With PW91, we obtain for a germanium dopant on a silicon site (Ge_Si) in MoSiAs (space group P4/nmm) (1/8 substitution) (remark: doubtful: it includes the strain energy of another functional's geometry) a substitution energy of 0.55 eV. With DFT-PBE, we obtain for the (110) surface plane of 3C-SiC (9.3 Å thick hydrogen-passivated film) a surface energy relative to the bulk and H2 molecules of -0.092 J/m². Calculations on CdZnCl4 (space group C2/m) with PBE+D3(BJ) yield a mean spacing of the layers of 5.833 Å. Calculations on an atomically thin sheet of 1T-TiSe2 (N = 4 layers) with DFT (LDA) yield a cleavage energy of 0.33 J/m2.